Calculations on Zn3O2 (Cmc21) with r2SCAN yield a net spin moment of 0.00 μB per atom. Calculations on the (301) surface of V8MoGe (vanadium molybdenum germanide) (P2/m) with r2SCAN yield a γ_surf of 2.46 J/m2.